Computed values

tetragonal LaZrAs (space group I4/mmm) by r2SCAN → largest spin magnetic moment in an atom-centered sphere 0.22 μ_B